Computed values

compound	case	functional	remark	shortest bond from adsorbate N to surface Mo [Å]	longest C-C bond length within the adsorbate [Å]	C-N bond length within the adsorbate [Å]
adsorbed (CH₃)₃CNH₂ on Mo(110) with preadsorbed O at 10.7 atoms/nm²	supercell area of 1.12 nm²	rev-vdW-DF2	the layer has a lower arrangement that the search missed	2.35	1.54	1.52